Simulation summary

| Compound | Symmetry | System | observed | Functional | Computed band gap [eV] |
|---|---|---|---|---|---|
| Cu2Al2TeS3 | C2 | - | - | an optimally tuned hybrid with spin-orbit coupling | 2.65 |
| Mg15SnSe8S8 | Fmm2, orthorhombic | start: r²SCAN | - | GW (G₀W₀@r2SCAN) | 3.00 |
| FeGa7Al24N32 | Cm, monoclinic | - | - | DFT-r2SCAN | 2.16 |
| Bi15GaO24 | P1, triclinic | - | - | r2SCANh | 3.29 |
| wurtzite ZnS | P63mc | - | band gap = 3.91 eV (2H, 2 K, gap at Gamma) | DFT-HSE06 | 3.35 |
| Bi7IrAs8S24 | P1, triclinic | - | - | r2SCAN+rVV10 | 1.14 |
| Na3SF | Pnma, orthorhombic | - | - | DFT-HSE06 | 3.73 |
| Ba24Sn7SiO40 | I-4m2 | - | - | DFT-HSE06 | 3.12 |